Simulation summary

SrCa₂Au (Pnma), (010) surface plane, 9.9 Å film by DFT-r2SCAN => density of states within about 0.2 eV of the Fermi level 0.903 states/eV per atom